{"formula": "clean Ir(111)", "case": "surface Ir atom (bonded to 9 Ir, and to O of the adsorbate; level with the adsorbate-free surface's top heavy atom) beside intact adsorbed COS, adsorbed at an areal density of 0.98/nm²", "xc": "RPBE ΔSCF on r2SCAN+rVV10 geometries", "remark": "its lab check passed, but had no case like this; at best metastable, as a reacted form is lower", "iridium 4f7/2 electron binding energy below the Fermi level after calibration against a single experimental peak [eV]": 60.57, "ΔBE(Ir 4f7/2) vs. the substrate peak [eV]": -0.24}